{"formula": "hafnium oxide", "sg": "No. 29", "case": "zirconium–zirconium complex (ZrHf–ZrHf), charge -1, spin 1/2, about C1 symmetry, nucleus: Hf with 7 O at 2.06 to 2.23 Å, 3.51 Å from the atom with the most spin", "xc": "hybrid DFT (HSE06)", "remark": "hardly checked against measurements for such a metal; the electron may be partly the host's own; the isotropic part lacks core polarization", "isotropic hyperfine coupling constant of ¹⁷⁷Hf [MHz]": 27.2, "axial part (A∥ − A_iso)/2 of the ¹⁷⁷Hf hyperfine tensor [MHz]": -0.71}